Computed values

## FeSn [C2/m, monoclinic]
DFT (r2SCAN) results
3d-projected electron count per Fe site in the occupied bands: 6.8
occupied Fe 3d band center relative to the Fermi level: -2.82 eV
5s-projected electron count per Sn site in the occupied bands: 1.5
occupied Sn 5s band center relative to the Fermi level: -7.97 eV
5p-projected electron count per Sn site in the occupied bands: 2.9
occupied Sn 5p band center relative to the Fermi level: -3.75 eV

## Li₄AlNbO₆ [C2, monoclinic]
DFT (r2SCAN) results
3p-projected electron count per Al site in the occupied bands: 0.6
Al 3p-band center vs. VBM (occupied states): -3.53 eV
4d-projected electron count per Nb site in the occupied bands: 2.6
Nb 4d-band center vs. VBM (occupied states): -3.56 eV
2p-projected electron count per O site in the occupied bands: 5.1
O 2p-band center vs. VBM (occupied states): -1.89 eV

## Ba₄AgTa₃O₁₂ [Im3̄m, cubic]
DFT (r2SCAN) results
4d-projected electron count per Ag site in the occupied bands: 9.8
Ag 4d-band center vs. VBM (occupied states): -2.26 eV
5p-projected electron count per Ba site in the occupied bands: 5.9
Ba 5p-band center vs. VBM (occupied states): -13.30 eV
5d-projected electron count per Ta site in the occupied bands: 2.4
Ta 5d-band center vs. VBM (occupied states): -5.98 eV

## SrAuCrTe₃ [P2₁/m, monoclinic]
r2SCAN+rVV10 results
5p-projected electron count per Te site in the occupied bands: 4.7
occupied Te 5p band center relative to the Fermi level: -3.22 eV

## Ti₄Cr₂Zn₃C₃ [C2/c, monoclinic]
DFT (r2SCAN) results
3d-projected electron count per Ti site in the occupied bands: 2.9
occupied Ti 3d band center relative to the Fermi level: -2.32 eV
3d-projected electron count per Cr site in the occupied bands: 5.1
occupied Cr 3d band center relative to the Fermi level: -2.30 eV
3d-projected electron count per Zn site in the occupied bands: 9.9
occupied Zn 3d band center relative to the Fermi level: -7.01 eV

## Ca₂(C₂O₄)Cl₂·2H₂O [C2/m, monoclinic]
DFT (r2SCAN) results
3p-projected electron count per Cl site in the occupied bands: 5.7
Cl 3p-band center vs. VBM (occupied states): -1.06 eV

## Tl₂SrGeI₆ [R3, rhombohedral]
r2SCAN+rVV10 results
5p-projected electron count per I site in the occupied bands: 5.4
I 5p-band center vs. VBM (occupied states): -1.50 eV

## YRuRh₂Ga₄ [R3̄m, rhombohedral]
DFT (r2SCAN) results
4s-projected electron count per Ga site in the occupied bands: 1.0
occupied Ga 4s band center relative to the Fermi level: -7.12 eV
4p-projected electron count per Ga site in the occupied bands: 2.0
occupied Ga 4p band center relative to the Fermi level: -3.60 eV

## Ti₂PtC [R3̄m, rhombohedral]
DFT (r2SCAN) results
3d-projected electron count per Ti site in the occupied bands: 2.8
occupied Ti 3d band center relative to the Fermi level: -2.68 eV
5d-projected electron count per Pt site in the occupied bands: 9.0
occupied Pt 5d band center relative to the Fermi level: -3.72 eV
2p-projected electron count per C site in the occupied bands: 3.4
occupied C 2p band center relative to the Fermi level: -3.57 eV

## CsKGa2Cl8 [R-3]
r2SCAN+rVV10 results
4p-projected electron count per Ga site in the occupied bands: 1.5
3p-projected electron count per Cl site in the occupied bands: 5.5
Cl 3p-band center vs. VBM (occupied states): -1.00 eV

## C₅H₁₁N₃S [P2₁/c, monoclinic]
r2SCAN+rVV10 results
3p-projected electron count per S site in the occupied bands: 4.5
S 3p-band center vs. VBM (occupied states): -1.11 eV

## TcI3Br [P21/m]
r2SCAN+rVV10 results
4d-projected electron count per Tc site in the occupied bands: 5.6
Tc 4d-band center vs. VBM (occupied states): -3.08 eV
5p-projected electron count per I site in the occupied bands: 5.1
I 5p-band center vs. VBM (occupied states): -2.37 eV
4p-projected electron count per Br site in the occupied bands: 5.4
Br 4p-band center vs. VBM (occupied states): -2.18 eV

## MgHfPd₂Cu₂Al₂ [P4̄m2, tetragonal]
DFT (r2SCAN) results
5d-projected electron count per Hf site in the occupied bands: 3.1
occupied Hf 5d band center relative to the Fermi level: -2.99 eV
4d-projected electron count per Pd site in the occupied bands: 9.3
occupied Pd 4d band center relative to the Fermi level: -3.96 eV
3d-projected electron count per Cu site in the occupied bands: 9.7
occupied Cu 3d band center relative to the Fermi level: -3.48 eV

## PbBiF7 [P21]
DFT (r2SCAN) results
6p-projected electron count per Bi site in the occupied bands: 0.9
Bi 6p-band center vs. VBM (occupied states): -4.13 eV
2p-projected electron count per F site in the occupied bands: 5.6
F 2p-band center vs. VBM (occupied states): -2.61 eV

## TiCo₂Au [P4/mmm, tetragonal]
DFT (r2SCAN) results
3d-projected electron count per Ti site in the occupied bands: 2.9
occupied Ti 3d band center relative to the Fermi level: -2.76 eV
3d-projected electron count per Co site in the occupied bands: 7.9
occupied Co 3d band center relative to the Fermi level: -2.19 eV
5d-projected electron count per Au site in the occupied bands: 9.5
occupied Au 5d band center relative to the Fermi level: -6.22 eV

## Y₃O₂N [Pnma, orthorhombic]
DFT (r2SCAN) results
4d-projected electron count per Y site in the occupied bands: 1.7
occupied Y 4d band center relative to the Fermi level: -4.07 eV
2p-projected electron count per O site in the occupied bands: 4.9
occupied O 2p band center relative to the Fermi level: -6.66 eV
2p-projected electron count per N site in the occupied bands: 4.1
occupied N 2p band center relative to the Fermi level: -4.34 eV